Formula	Space group	Case	Method	Remark	Result
BaCaZr<sub>2</sub>O<sub>6</sub>	P4/mmm, #123	on the lattice of BaSrZr2O6	GGA-PBEsol	-	lowest q = 0 optical phonon frequency ν<sub>opt</sub> (minus sign if imaginary) -147.3 cm⁻¹
MgNbMo<sub>2</sub>	P2/m, #10	-	PET-MAD-S 1.6 (machine-learned potential)	-	lowest q = 0 optical phonon frequency ν<sub>opt</sub> (minus sign if imaginary) 135.2 cm⁻¹
tungsten dioxide	-	2D sheet	GGA-PBE	-	lowest q = 0 optical phonon frequency ν<sub>opt</sub> (minus sign if imaginary) 474.9 cm⁻¹
InS	-	sheet, +4.5% uniaxial strain along a shortest lattice vector	WC	-	lowest q = 0 optical phonon frequency ν<sub>opt</sub> (minus sign if imaginary) 39.75 cm⁻¹
PbHgSeTe	R3m, #160	-	GGA-PBEsol	-	lowest q = 0 optical phonon frequency ν<sub>opt</sub> (minus sign if imaginary) 53.07 cm⁻¹
TiAgCu2	Fm-3m	-	PET-OMat-S (machine-learned potential)	-	lowest q = 0 optical phonon frequency ν<sub>opt</sub> (minus sign if imaginary) 144.6 cm⁻¹
nickel oxide	-	2D sheet	PET-OMat-S (machine-learned potential)	-	lowest q = 0 optical phonon frequency ν<sub>opt</sub> (minus sign if imaginary) 263.8 cm⁻¹
Li8GeO6	R-3	-	GGA-PBEsol	-	lowest q = 0 optical phonon frequency ν<sub>opt</sub> (minus sign if imaginary) 204.6 cm⁻¹; orientationally averaged electronic relative permittivity ε<sub>r</sub>,∞ 3.296; mean long-wavelength refractive index 1.815; Δn (n<sub>e</sub> − n<sub>o</sub>) 0.019
cubic strontium titanate	Pm-3m, #221	+0.5% uniaxial strain along [111]	rev-vdW-DF2	doubtful	lowest q = 0 optical phonon frequency ν<sub>opt</sub> (minus sign if imaginary) -131.4 cm⁻¹
YHf<sub>2</sub>Nb	Pmm2, #25	-	GGA-PBE	-	lowest q = 0 optical phonon frequency ν<sub>opt</sub> (minus sign if imaginary) 55.55 cm⁻¹
wurtzite ZnO	P63mc	-2.4% biaxial strain in the (0001) plane	GGA-PBE	-	lowest q = 0 optical phonon frequency ν<sub>opt</sub> (minus sign if imaginary) 50.85 cm⁻¹
TaTiN<sub>2</sub>	Amm2, #38	-	MACE-MPA-0 (machine-learned potential)	-	lowest q = 0 optical phonon frequency ν<sub>opt</sub> (minus sign if imaginary) 105.4 cm⁻¹
W2GeSiO8	Pmmm	-	PET-OMAD-S (machine-learned potential)	-	lowest q = 0 optical phonon frequency ν<sub>opt</sub> (minus sign if imaginary) -139.5 cm⁻¹
ordered Sn<sub>0.5</sub>Ge<sub>0.5</sub>O<sub>2</sub>	Cmmm, #65	-	LDA	-	lowest q = 0 optical phonon frequency ν<sub>opt</sub> (minus sign if imaginary) 57.97 cm⁻¹
Li3Sb	Fm-3m	-	MACE-MPA-0 (machine-learned potential)	-	lowest q = 0 optical phonon frequency ν<sub>opt</sub> (minus sign if imaginary) 154.7 cm⁻¹
BaSc<sub>2</sub>SnO<sub>6</sub>	P4/mmm, #123	-	MACE-MPA-0 (machine-learned potential)	-	lowest q = 0 optical phonon frequency ν<sub>opt</sub> (minus sign if imaginary) -182.0 cm⁻¹
YIn<sub>4</sub>N<sub>5</sub>	I4/mmm, #139	on the lattice of YSc4N5	PET-OMat-S (machine-learned potential)	-	lowest q = 0 optical phonon frequency ν<sub>opt</sub> (minus sign if imaginary) 85.58 cm⁻¹
Cs<sub>2</sub>PdC<sub>2</sub>	P-3m1, #164	at 0.5 GPa	PET-OMat-S (machine-learned potential)	-	lowest q = 0 optical phonon frequency ν<sub>opt</sub> (minus sign if imaginary) 26.31 cm⁻¹
zirconia	P4<sub>2</sub>/nmc, #137	-	GGA-PBE	-	lowest q = 0 optical phonon frequency ν<sub>opt</sub> (minus sign if imaginary) 72.79 cm⁻¹
WCrO<sub>6</sub>	P4/mmm, #123	-	GGA-PBEsol	-	lowest q = 0 optical phonon frequency ν<sub>opt</sub> (minus sign if imaginary) -528.3 cm⁻¹
dihafnium sulfide	P6<sub>3</sub>/mmc, #194	at 8 GPa	GGA-PBE	-	lowest q = 0 optical phonon frequency ν<sub>opt</sub> (minus sign if imaginary) 78.43 cm⁻¹
α-quartz SiO2	P3121	+2% biaxial strain in the (0001) plane, other dimensions held	non-SCC DFTB (tight binding)	-	lowest q = 0 optical phonon frequency ν<sub>opt</sub> (minus sign if imaginary) 96.89 cm⁻¹
MoNi	P4/mmm, #123	-	PET-OMat-S (machine-learned potential)	-	lowest q = 0 optical phonon frequency ν<sub>opt</sub> (minus sign if imaginary) 176.2 cm⁻¹
rutile iridium oxide	-	-	PET-OMat-S (machine-learned potential)	-	lowest q = 0 optical phonon frequency ν<sub>opt</sub> (minus sign if imaginary) 166.5 cm⁻¹
gallium nitride	-	+2% biaxial strain in the (0001) plane, other dimensions held	GFN1-xTB (tight binding)	-	lowest q = 0 optical phonon frequency ν<sub>opt</sub> (minus sign if imaginary) 96.68 cm⁻¹
Ga<sub>2</sub>NAs	P-4m2, #115	+2.25% shear strain between [100] and [001]	PET-OMAD-S (machine-learned potential)	-	lowest q = 0 optical phonon frequency ν<sub>opt</sub> (minus sign if imaginary) 110.5 cm⁻¹
MgCdZn<sub>2</sub>Se<sub>4</sub>	Pm, #6	-	PET-OMAD-S+D3(BJ) (machine-learned potential)	-	lowest q = 0 optical phonon frequency ν<sub>opt</sub> (minus sign if imaginary) 32.68 cm⁻¹
Co2NiSi6	I4/mmm	+2.4% biaxial strain in the (001) plane, other dimensions held	PET-OMat-S (machine-learned potential)	-	lowest q = 0 optical phonon frequency ν<sub>opt</sub> (minus sign if imaginary) 122.4 cm⁻¹
Zr<sub>2</sub>SiN<sub>4</sub>	I-42d, #122	-	PET-OMAD-S+D3(BJ) (machine-learned potential)	-	lowest q = 0 optical phonon frequency ν<sub>opt</sub> (minus sign if imaginary) 129.6 cm⁻¹
SiGe	P-6m2	+0.8% uniaxial strain along [11-20]	GFN1-xTB (tight binding)	-	lowest q = 0 optical phonon frequency ν<sub>opt</sub> (minus sign if imaginary) 47.43 cm⁻¹
tungsten ditelluride	-	2D sheet, -1.6% uniaxial strain in its plane, at right angles to a shortest lattice vector	Stillinger-Weber (force field)	-	lowest q = 0 optical phonon frequency ν<sub>opt</sub> (minus sign if imaginary) 111.1 cm⁻¹
ordered AlP<sub>0.5</sub>Sb<sub>0.5</sub>	R3m, #160	at 8 GPa	LDA	-	lowest q = 0 optical phonon frequency ν<sub>opt</sub> (minus sign if imaginary) 50.69 cm⁻¹